First-principles data

GaP, P interstitial, defect charge -1, C2 point symmetry by r2SCAN meta-GGA -> d(P–P) at the defect (64-site cell, 1 k-point) 2.161 Å, net integrated spin magnetization 0 μ_B